## Ga$_2$IrO$_5$ in P2/m
DFT (r2SCAN) results
remark: the magnetic order is undecided
net moment: 0.0 μB per atom

## Cu$_3$Te$_4$Cl$_4$ in Cmce
optB86b-vdW results
remark: the magnetic order is undecided
net moment: 0.1 μB per atom

## K$_2$Gd$_3$YCl$_8$ in P$\bar{1}$
DFT (r2SCAN) results
net moment: 0.0 μB per atom

## Mn$_2$PtO$_6$ in P$\bar{3}$1m
r2SCAN+U+rVV10 results
net moment: 0.0 μB per atom

## cubic K$_2$SiF$_6$
DFT (r2SCAN) results
net moment: 0.0 μB per atom

## beta-CuGaO$_2$
DFT (r2SCAN) results
net moment: 0.0 μB per atom

## Gd$_4$O$_5$ in P2
DFT (r2SCAN) results
net moment: 0.0 μB per atom

## ZnZrO$_3$ in R$\bar{3}$
DFT (r2SCAN) results
net moment: 0.0 μB per atom